Calculated properties

Formula  Symmetry  Theory  Result  expt.
Y-Sc-Al compound YSc2Al6  P6/mmm, no. 191  DFT-r2SCAN  DOS at the Fermi level 0.35 per eV per atom  -
lanthanum phosphide LaP7  P2_1/c, no. 14  DFT-r2SCAN  G-modulus 41.1 GPa; Young's modulus (Y) 100 GPa; Poisson ratio 0.22; volumetric mass density 3.57 g/cm³; B 59.9 GPa; universal anisotropy factor A_U 0.06  density 3.67 g/cm³ (single crystal, X-ray diffraction)
KYP2O6  C2/c  DFT-r2SCAN  cell volume per atom 17.1 Å³/atom  -
ordered In0.875Al0.125As  F-43m, no. 216  r²SCAN+rVV10  effective mass of electrons 0.04 m0  -
NiTlAsO4  R-3, no. 148  r²SCAN+U  mean Tl Bader volume 31.6 Å3; mean Ni Bader volume 8.5 Å3; mean As Bader volume 7.7 Å3; mean O Bader volume 14.1 Å3  -
BiAsTeSe2  R3m  r²SCAN + SOC  valence-band spin splitting 56 meV; spin-splitting coefficient α_VB 2.0 eV Å; conduction-band spin splitting 14 meV; CB spin-splitting coefficient α 1.1 eV Å  -
Ta-Mn-Rh-Ga compound TaMnRhGa  F-43m, no. 216  DFT-r2SCAN  linear pressure coefficient of E_g 5.0 meV/GPa; computed band-gap deformation potential dE_g/d ln V -1.19 eV; computed a_V (lowest direct gap) -0.30 eV; B 237 GPa  -
Ra2CdPoO6  Fm-3m  DFT-r2SCAN  ΔH_f -1.89 eV/atom  -